Calculated properties

Within DFT-LDA, the (110) surface of MgScNi (P4/mmm) (9.0 Å film) (remark: doubtful: it includes the strain energy of another functional's geometry) is found to have a surface energy of 1.3 J/m2. Within LAK, As2 In3 P1 (100) (No. 44) (thickness t = 8.5 Å) (remark: doubtful: it includes the strain energy of another functional's geometry) is found to have a surface energy of 0.6 J/m2. Within SevenNet-l3i5 (machine-learned potential), Ag7 Cu2 (10-10) (No. 164) (thickness t = 9.8 Å) is found to have a surface energy of 0.8 J/m2. Within MACE-MPA-0+D3(BJ) (machine-learned potential), Ba2 Sn1 Zn1 (110) (No. 225) (thickness t = 5.8 Å) is found to have a surface energy of 0.5 J/m2. Au1 Bi2 Ca1 (100) (No. 139) (thickness t = 11.7 Å) was studied in r2SCAN meta-GGA, where its surface energy equals 0.5 J/m2. Within vdW-DF, Ga1 Y3 Zn2 (10-10) (No. 164) (thickness t = 8.6 Å) (remark: doubtful: it includes the strain energy of another functional's geometry) is found to have a surface energy of 1.3 J/m2. Within GGA-PBEsol, a (001) slab of TlI3 (thallium(I) triiodide) (No. 62) (thickness t = 4.8 Å) is found to have a surface energy of 0.1 J/m2. Within r2SCAN meta-GGA, the (10-10) surface of LaScCu4 (P6/mmm) (11.0 Å film) is found to have a surface energy of 1.5 J/m2. A (11-20) slab of MgCN2 (magnesium cyanamide) (No. 194) (thickness t = 8.1 Å) was studied in r2SCAN+rVV10, where its surface energy equals 1.0 J/m2. Ge1 Mn2 (10-10) (No. 189) (thickness t = 11.1 Å) was studied in r2SCAN meta-GGA, where its surface energy equals 1.6 J/m2. Ce1 Cu2 Si2 (100) (No. 139) (thickness t = 4.0 Å) was studied in GGA-PBEsol, where its surface energy equals 1.8 J/m2. Ir5 Mg1 W4 (110) (No. 123) (thickness t = 7.9 Å) was studied in rev-vdW-DF2 (remark: doubtful: it includes the strain energy of another functional's geometry), where its surface energy equals 3.4 J/m2. A (001) slab of SrN (strontium mononitride) (No. 12) (thickness t = 13.3 Å) was studied in r2SCAN+D3(BJ), where its surface energy equals 0.7 J/m2. A (010) slab of Sb2Se3 (antimony triselenide) (No. 11) (thickness t = 8.0 Å) was studied in optB88-vdW (remark: doubtful: it includes the strain energy of another functional's geometry), where its surface energy equals 0.3 J/m2. Within HSE06 hybrid DFT, the (110) surface of YRhPdZn (F-43m) (9.1 Å film) (remark: doubtful: it includes the strain energy of another functional's geometry) is found to have a surface energy of 1.1 J/m2. Co1 Mo1 Rh2 (100) (No. 139) (thickness t = 7.5 Å) was studied in r2SCAN meta-GGA, where its surface energy equals 2.9 J/m2.